Computed values

According to HSE, Ni2Zn (Immm) (remark: doubtful: a missing or small moment may come from starting with too little spin, or none) has a N(E) within ~0.2 eV of EF of 0.519 states/eV per atom and a mean Fermi velocity ⟨vF⟩ of 5.410 10⁵ m/s.